Task: estimate the scalar-relativistic ωB97M-V result for a pair of neutral Ar and Cs atoms in vacuum (lowest electronic state found, classical scattering, repulsive part of the potential, vs. center-of-mass energy) (remark: not checked against measurements).
Answer: diffusion cross-section Q⁽¹⁾ at E = 100 eV 5.30 Å², diffusion cross-section Q⁽¹⁾ at E = 300 eV 3.02 Å², diffusion cross-section Q⁽¹⁾ at E = 1000 eV 1.45 Å² and diffusion cross-section Q⁽¹⁾ at E = 3000 eV 0.701 Å²

Q: What does CCSD(T)//ωB97X-D3(BJ) give for the gas-phase dissociative electron attachment e⁻ + SiFBr2I → SiFBr2 + I⁻ (remark: not checked against measurements)?
A: The thermodynamic energy threshold E_thr at 0 K is 0.14 eV.

Q: What does HSE06 give for interstitial H near the interface of SiO2 on the polar faces of GaN (3.6 Å into the amorphous SiO2 from interface 2, the N face, (000-1), of GaN against SiO2, bonded to 1 O at charge +1, bonded to 1 Ga at charge -1) (remark: one site in one model)?
A: The net spin moment of the cell at charge -1 is 0.00 μ_B, the nearest-neighbor distance of the H atom, to Ga, charge state -1 is 1.538 Å and the IAO charge on the hydrogen atom (q = -1) is -0.17 e.

Task: estimate the HSE06 result for an O vacancy near the interface of orthorhombic Hf0.5Zr0.5O2(100) on amorphous SiO2 (5.9 Å into the orthorhombic Hf0.5Zr0.5O2 from interface 1, at a site bonded to 1 Hf + 2 Zr) (remark: one site in one model; this method missed its lab check).
Answer: defect effective U parameter centered on charge state +1 0.44 eV, defect effective U parameter centered on charge state 0 0.98 eV and defect effective U parameter centered on charge state -1 0.08 eV